bare GaN(10-10) slab, etch step (*N)2(*NH)GaF → the surface without it + GaF(g) (GaF leaving; once the site has reacted with 1 HF), 0.99 nm² surface cell by r2SCAN+rVV10 (remark: it's only for a move to another site; the saddle may be that of another motion) → Ga-N distance at the transition state (a bond that the reaction breaks, shortest of 3) 2.35 Å, Ga-N distance at the transition state (a bond that the reaction breaks, longest of 3) 5.42 Å